Computed values

crystal & system & theory & remark & result \\
\hline
the reaction MoOCl4* → MoCl4* + O* on Mo(110) precovered with 10.7 Si per nm² & 1.12 nm² cell & harmonic transition-state theory on r2SCAN+rVV10//rev-vdW-DF2 & the same calculation in rev-vdW-DF2 missed its lab check on clean surfaces' barriers; may be too fast, as any rise to the separated fragments isn't counted & log₁₀ of the surface reaction probability per collision from the gas phase at 300 °C 0.0 \\
(101) facet of SiO$_2$ (α-cristobalite) terminated by NH$_2$ at an areal density of 4.9 nm⁻² & band of the rock of NH2 bonded to Si (mixed with the motion of the slab's own bonds; 3 modes per cell) at the reacting site before the step N-H* + Hf(NEtMe)4 → N-Hf(NEtMe)3* + HNEtMe, slab model with a cell area of 1.6 nm² & r2SCAN+rVV10 & one of several forms of this termination & proportion of the band due to the named motion 80 % \\
InGaZnO$_4$ quenched into the amorphous state at 3 K ps⁻¹ & Ga atom (bonded to 4 O at 1.82 to 1.86 Å), no defects, quench #3 & r2SCAN with semicore states & such values missed their lab check; a learned potential made the glass & ⁷¹Ga quadrupolar coupling constant C_Q 13.1 MHz \\
amorphous In-Ga-O with In:Ga = 2:1 & O atom (bonded to 3 In; 3.80 Å from the defect) at interstitial H (charge +1; as a hydroxyl; nearest metals In at 2.5 Å, In at 2.6 Å, Ga at 2.6 Å, In at 2.6 Å and In at 2.7 Å) & HSE06 on r2SCAN geometries & such values missed their lab check; a learned potential made the glass; the sign means little, as η is near 1 & ¹⁷O C_Q -1.92 MHz \\
Cl-covered Si(001)-2×1, strained by −3.0% in its plane & reaction GeH4(g) + Cl* → H* + GeH3Cl(g) (exchange with a surface group; the two bonds swap partners) at a surface Si atom, 2.22 nm² cell & ωB97M-V//r2SCAN+rVV10 with a CCSD(T) cluster correction & not checked against measurements; includes a rearrangement after desorption & desorption energy of the volatile product -0.11 eV \\
aqueous cleavage of the Si-N bond of Si(SiH3)(NH2)2-NHSiH3 (a cluster model of silicon-rich nitride) by water (helped by H3PO4) & 3 additional explicit water molecules, 1 M etchant, associative mechanism & r2SCAN-D4/SMD//B3LYP-D4 & this method missed its lab check & ΔG$_{RC}$ relative to isolated reactants (T = 25 °C) -8.7 kJ/mol; activation free energy from the separated reactants to the first transition state (Si–O bond formation) at 25 °C 24.6 kJ/mol; G(first intermediate, adduct) − G(separated reactants) at 25 °C -8.7 kJ/mol; free energy at 25 °C of the second activated complex (2 hydrogen transfers) relative to the sum of the individual reactant free energies -12.5 kJ/mol; ΔG of the second intermediate vs. separated reactants (adduct, 25 °C) -57.1 kJ/mol; ΔG(TS3, H transfer) vs. separated reactants at 25 °C -24.3 kJ/mol \\
nitrogen outdiffusion at the ruthenium (0001) surface & areal density 1.7 N atoms/nm², from the strongest binding site no more than 2.15 Å below the surface to the strongest one on it & BEEF-vdW on rescaled rev-vdW-DF2 geometries & - & E$_a$ (overall, without ZPE) 0.50 eV \\
clean Cu(111) surface & C atom (bonded to 3 H and N; one of 6 alike) of intact adsorbed HfCp(NMe2)3, θ = 0.67 nm⁻² & RPBE ΔSCF on r2SCAN+rVV10 geometries & not checked against measurements & C 1s XPS chemical shift vs. gas-phase Hf(C5H5)[N(CH3)2]3 (C bonded to 3 H and N) after adding the surface's pre-adsorption work function -0.63 eV \\
O in place of one N atom in the top plane of the TiN(100) surface & - & r2SCAN+rVV10 on rescaled rev-vdW-DF2 geometries & the same calculation in rev-vdW-DF2 missed its lab check on pure metals; reference state: run without spin, though it may be magnetic & segregation energy relative to the equivalent site 4.3 Å below the surface (negative if this site is favored) -0.51 eV \\
a free-standing (101) film of 6 cation layers cut from tetragonal (P42/nmc) HfO2 & indexed on a 3.6 × 3.6 × 5.2 Å cell, 1×2 cell, bare, doped with 1 Si for Hf per 89 Å² cell, dopants in the second cation layer & r2SCAN+rVV10 & not checked against measurements & effective coordination number averaged over Si sites 4.0; average bond length d$_{avg}$ at the Si site 1.673 Å; ⟨q$_{Bader}$⟩ of Si 3.21 e; average change in the vectors between bonded atoms far from any dopant 0.04 Å \\
dissociative electron capture by gaseous CClBrI to give CBrI⁻ and atomic chlorine & - & B2GP-PLYP-D3(BJ)//ωB97X-D3(BJ) & not checked against measurements & thermochemical threshold at 0 K 0.96 eV \\
HfO$_2$(001) (monoclinic, hydroxylated, bridging OH at 7.6 nm⁻²) & C atom (in C6H18HfN3; bonded to 3 H and N; one of 6 alike) of the adsorbed product of the step O-H* + Hf(NMe2)4 → O-Hf(NMe2)3* + HNMe2, θ = 0.95 nm⁻² & r2SCAN ΔSCF on r2SCAN+rVV10 geometries & not checked against measurements; the product may have lower forms & C 1s BE shift from C attached to 3 H and one N in TDMAHf vapor -0.53 eV; C 1s core-level shift in the initial-state approximation, referenced to C bonded to 3 H and N in gas-phase Hf[N(CH3)2]4 0.38 eV; final-state relaxation part of the C 1s chemical shift relative to C bonded to 3 H and one N in an isolated Hf(NMe2)4 molecule -0.91 eV \\
short-circuited Al(001)/PbZr$_{0.5}$Ti$_{0.5}$O$_3$(001)/Al(001) capacitor with a tetragonal P4mm film & 17 cation planes thick, ending in PbO, ordered alloy, fcc Al strained to fit the film, abrupt single-domain model & r2SCAN+rVV10 & not checked against measurements & average out-of-plane polar cation–anion displacement in the bulk 0.42 Å \\
gas-phase EI fragmentation pathway NiBr(NH$_2$) + e⁻ → [NiBr]⁺ + NH$_2$ + 2e⁻ & - & CCSD(T)//ωB97X-D3(BJ) & not checked against measurements; a ground state's spin is unsure & thermochemical threshold at 0 K 12.19 eV \\
amorphous In-Zn-O with In:Zn = 1:3 & H atom (of a hydroxyl; nearest O at 0.970 and 2.19 Å; its O has Zn at 2.04 Å (which has 5 O), Zn at 2.10 Å (4 O), In at 2.32 Å (6 O)) at interstitial H (charge +1; as a hydroxyl; nearest metals Zn at 2.4 Å, Zn at 2.4 Å, Zn at 2.4 Å, In at 2.5 Å and In at 2.7 Å) & HSE06 on r2SCAN geometries & such values missed their lab check, which had only other elements; a learned potential made the glass & ²H NMR quadrupolar coupling parameter C_Q 0.285 MHz; asymmetry parameter η of the electric field gradient tensor 0.04 \\
3C-silicon carbide & substitutional iron on the silicon site, neutral charge state & PBEsol & from a small supercell, whose images affect the defect strongly & Fe self-force constant (same in all directions) 21.7 eV/Å² \\